Simulation summary

Crystal, Space group, Theory, Formation energy from the elements [eV/atom], measured
NiSi3, Cmcm, r2SCAN, -0.05, -
Ag₂InAlO₄, No. 143, r2SCAN, -1.67, -
YCo₂GaO₅, No. 194, r2SCAN, -2.13, -
Ba₃IrO₅, No. 62, r2SCAN, -2.17, -
Ni₂MoSe₅, No. 147, r2SCAN+rVV10, -0.46, -
MgTi₂CN₂, No. 164, r2SCAN, -1.34, -
Er₂TiS₅, No. 139, r2SCAN+rVV10, -1.79, -
FeAsTe, P21/c, r2SCAN, -0.07, -
Co₂Zr₂TaN₅, No. 11, r2SCAN, -1.10, -
Zr₅FeAu₂, No. 63, r2SCAN, -0.33, -
Mn₂VTe₅, No. 1, r2SCAN+rVV10, -0.48, -
TlAgSe, No. 129, r2SCAN, -0.32, "TlAgSe (phase not stated): formation enthalpy = -75.8 kJ/mol (298 K, EMF)"
HgZn₂O₃, No. 15, r2SCAN+rVV10, -1.21, -
SrCaTi₂O₆, No. 63, r2SCAN, -3.44, -
La3Ga2P, Cmmm, r2SCAN, -1.03, -
Sc₂WTe₅, No. 2, r2SCAN+rVV10, -0.90, -
HfZnP, P4/nmm, r2SCAN+rVV10, -0.75, -
Cu₃GaO₃, No. 2, r2SCAN, -0.94, -
YMo₂N₃, No. 65, r2SCAN, -0.80, -
Cu₄Fe₂O₅, No. 7, r2SCAN+U, -0.99, -
Bi₂O₃, No. 171, r2SCAN, -1.11, "Bi2O3 (monoclinic, P21/c): formation enthalpy = -574 kJ/mol (298 K)"
Sc₃WN₅, No. 2, r2SCAN, -1.55, -
CuCo₂O₄, No. 141, r2SCAN, -1.19, -
Zr₃MoN₅, No. 81, r2SCAN, -1.47, -
V₅Co₂, No. 139, r2SCAN, -0.09, -
Mo₂Mn₃Si, No. 194, r2SCAN+rVV10, -0.18, -
Zn₃TeSe₂, No. 119, r2SCAN+rVV10, -0.71, -
MgBe₂N₂, No. 164, r2SCAN, -1.21, -
Y2CoRu3, R-3m, r2SCAN, -0.26, -
LaGaWO6, P21/c, r2SCAN, -2.68, -
MnFe₂Pd, No. 123, r2SCAN, -0.17, -
GaTiO₃, No. 14, r2SCAN+U, -2.70, -